First-principles data

| Formula | Case | Theory | Remark | Result |
|---|---|---|---|---|
| the Mo2N (fcc metal with ordered N in half of its octahedral holes)(001) / fcc Rh(111) junction | listed from the bottom up, matched at 5:15 surface cells, strained by up to 1.9%, each crystal's close-packed rows turned from the last one's by 4° | LAK + Landauer transport | the same calculation in r2SCAN missed its lab check on sharp joins of pure metals; an idealized interface; may not be converged | RA 1.86 fΩ m²; average electron backscattering probability at the interface for incidence from the lower Mo2N 54.2 %; average electron reflection coefficient, incident from the top Rh 83.6 %; conductance per area from the Landauer formula 0.3701 ×10¹⁵ S/m² |
| fcc Ag(111) / bcc W(110) junction | listed from the bottom up, matched at 14:15 surface cells, strained by up to 1.6%, close-packed rows parallel | LAK + Landauer transport | the same calculation in r2SCAN missed its lab check; an idealized interface | RA 4.19 fΩ m²; ⟨R⟩ for electrons impinging from the bottom Ag lead 78.9 %; average electron reflection coefficient, incident from the top W 74.6 %; conductance per area from the Landauer formula 0.1831 ×10¹⁵ S/m² |